Calculated properties

* a-InZnO (In:Zn = 1:3), O atom (neighbours Zn at 1.88 Å (which has 3 O), Zn at 2.05 Å (4 O), Zn at 2.06 Å (4 O), In at 2.19 Å (6 O); 3.36 Å from the defect) at an O vacancy holding one H (charge +1; as H on metal; the missing O was bonded to 1 In and 3 Zn; nearest metals Zn at 1.9 Å, Zn at 1.9 Å, Zn at 2.5 Å, In at 2.7 Å and In at 3.3 Å): r²SCAN ΔSCF (remark: not checked against measurements; a learned potential made the glass; the structure isn't a minimum in HSE06; without the cell's charged background, about 0.2 eV higher per unit of positive charge) O 1s core-level binding energy shift relative to the O average in the defect-free film 0.56 eV
* a-InGaO (In:Ga = 2:1), O atom (neighbours Ga at 1.83 Å (which has 4 O), In at 2.12 Å (6 O), In at 2.18 Å (6 O)), defect-free, quenched sample 1: LAK ΔSCF on r²SCAN geometries (remark: not checked against measurements; a learned potential made the glass) O 1s core-level binding energy shift relative to the O average in the defect-free film -0.29 eV
* clean RuAl(110), O atom (in C4H10AlO; bonded to C and Al, and to Al of the surface) of reacted AlMe2(OiPr) (split into C4H10AlO (on Al and Ru) and CH3 (on Ru)), coverage 1.00 per nm²: RPBE ΔSCF on r²SCAN+rVV10 geometries (remark: not checked against measurements; other products may be lower) core-level O 1s binding-energy shift (relative to O bonded to C and Al in gaseous AlMe2(OiPr), after adding the adsorbate-free surface's work function) -0.65 eV
* amorphous Al2O3 on amorphous In3GaZn2O8, O atom (bonded to 1 H at 0.98 Å, 1 Al at 1.97 Å and 1 In at 2.06 Å; bonded to the added H; 2.0 Å into the amorphous In3GaZn2O8 from the interface) at an O vacancy with added H (charge +3; 2.2 Å into the amorphous In3GaZn2O8 from the interface) in a stack: HSE06 ΔSCF (remark: atoms' shifts narrowly missed their lab check; one small model of the interface; includes a wider rearrangement of the stack; atoms move off their sites; the passivant doesn't stay bonded at the defect) XPS binding-energy shift of O 1s from the same atom's defect-free value 2.79 eV
* amorphous In2O3, O atom (neighbours In at 2.13 Å (which has 6 O), In at 2.13 Å (5 O), In at 2.21 Å (6 O), In at 2.31 Å (5 O); 2.99 Å from the defect) at an O vacancy holding one H (charge +1; as H on metal; the missing O was bonded to 4 In; nearest metals In at 2.2 Å, In at 2.2 Å, In at 2.4 Å, In at 2.6 Å and In at 3.6 Å): r²SCAN ΔSCF (remark: not checked against measurements; a learned potential made the glass; includes a lasting rearrangement of the glass; without the cell's charged background, about 0.2 eV higher per unit of positive charge) O 1s core-level binding energy shift relative to the O average in the defect-free film -0.07 eV
* amorphous In-Zn oxide (In:Zn = 1:1), O atom (neighbours Zn at 1.96 Å (which has 4 O), In at 2.08 Å (6 O), In at 2.17 Å (5 O), Zn at 2.31 Å (5 O); 2.68 Å from the defect) at an O vacancy (charge 0; the missing O was bonded to 2 In and 1 Zn; nearest metals In at 1.7 Å, Zn at 1.7 Å, In at 1.8 Å, Zn at 3.4 Å and Zn at 3.5 Å): r²SCAN ΔSCF (remark: not checked against measurements; a learned potential made the glass) O 1s core-level binding energy shift relative to the O average in the defect-free film -0.34 eV
* amorphous multicomponent oxide with In, Ga and Zn cations in a mole ratio of 3:1:1, O atom (neighbours Ga at 1.86 Å (which has 4 O), Zn at 1.96 Å (3 O), Zn at 2.08 Å (4 O), In at 2.16 Å (5 O); 2.44 Å from the defect) at an O vacancy holding two H (charge 0; as two H on metals; the missing O was bonded to 2 In and 2 Zn; nearest metals Zn at 1.9 Å, In at 2.2 Å, Zn at 2.5 Å, In at 2.5 Å and Zn at 3.0 Å): HSE06 ΔSCF on r²SCAN geometries (remark: not checked against measurements; a learned potential made the glass) O 1s core-level binding energy shift relative to the O average in the defect-free film 0.85 eV
* bare Rh(111), O atom (bonded to C and Si) of intact adsorbed Si(OEt)4, coverage 1.01 per nm²: r²SCAN ΔSCF on r²SCAN+rVV10 geometries (remark: not checked against measurements; the hole is probably overscreened in this small cell; a charge-transfer final state, so the main line may lie higher) core-level O 1s binding-energy shift (relative to O bonded to C and Si in gaseous Si(OEt)4, after adding the adsorbate-free surface's work function) 1.09 eV, final-state (screening) part of the O 1s shift (relative to O bonded to C and Si in gaseous Si(OEt)4, after adding the adsorbate-free surface's work function) -1.37 eV
* InGaZnO4 [P2/m], Zn on Ga's site, Ga and Zn ordered in rows, charge -1, atom: O with 1 Ga at 1.86 Å and 3 Zn at 1.95 to 2.21 Å, 2.0 Å from the defect: PBEsol ΔSCF on r²SCAN geometries (remark: such values missed their lab check) O 1s binding energy shift with respect to the corresponding site in the pristine bulk -0.73 eV, O 1s BE shift referenced to the mean over O sites in the pristine host -0.47 eV
* TiN(001)/m-HfO2(010)/TiN(001) (+3.7 O/nm²), O atom (bonded to 1 Al at 1.87 Å, 2 Hf at 2.08 to 2.56 Å and 1 Ti at 2.08 Å; bonded to the added Al; 2.0 Å into the monoclinic HfO2(010) from the electrode's outer plane) at Al on N's site (2.4 Å into the monoclinic HfO2(010) from the electrode's outer plane) in a stack: LAK ΔSCF on r²SCAN geometries (remark: atoms' shifts narrowly missed their lab check; one small model of the interface; includes a wider rearrangement of the stack; atoms move off their sites; the shift's zero is unsure by a few tenths of an eV) O 1s CLS vs. the average BE 3–5.5 Å from the metal in defect-free m-HfO2(010) 0.32 eV
* Mo(110) surface with a 1/2 ML (2×1) oxygen overlayer in threefold sites, O atom (in C6H15O3Si; bonded to C and Si, and to Mo of the surface) of reacted Si(OEt)4 (split into C6H15O3Si (on Mo and O) and C2H5O (on Mo)), coverage 0.89 per nm²: PBEsol ΔSCF on r²SCAN+rVV10 geometries (remark: not checked against measurements; other products may be lower) core-level O 1s binding-energy shift (relative to O bonded to C and Si in gaseous Si(OEt)4, after adding the adsorbate-free surface's work function) 0.28 eV
* magnesium oxide MgO, vacancy–F complex (V_{O}–F_{O}), charge +1, atom: O with 6 Mg at 2.08 to 2.14 Å, 3.0 Å from the defect: r²SCAN ΔSCF (remark: such values missed their lab check) O 1s BE shift vs. pristine crystal 0.34 eV, initial-state contribution to the O 1s core-level shift relative to the perfect crystal 0.51 eV, screening contribution to the O 1s binding-energy shift with respect to the pristine crystal -0.17 eV